{"compound": "Ta2PdSe6", "space_group": "C2/m", "system": "neutral Pd-on-Se antisite (site 3 of 3), 27-atom cell, from the pure elements", "method": "HSE", "remark": "doubtful: it includes the strain energy of another functional's geometry", "formation energy E_f [eV]": 1.14}
{"compound": "Nb2RhS6", "system": "neutral S vacancy defect (VS) (site 1 of 3) in a sheet, 45-atom cell, chemical potentials of the pure elements", "method": "mBEEF", "remark": "doubtful: it includes the strain energy of another functional's geometry", "formation energy E_f [eV]": 1.47}
{"compound": "Hf3Rh2In3", "space_group": "P31m", "system": "neutral Hf-on-Rh antisite (HfRh), 48-atom cell, chemical potentials of the pure elements", "method": "r2SCAN-L", "remark": "doubtful: it includes the strain energy of another functional's geometry", "formation energy E_f [eV]": 3.67}
{"compound": "CoNiGe", "space_group": "Pmc21", "system": "neutral Ge vacancy defect (VGe) (next to 3 Co and 7 Ni), 24-atom cell, chemical potentials of the pure elements", "method": "r²SCAN", "remark": "doubtful", "formation energy E_f [eV]": 0.95}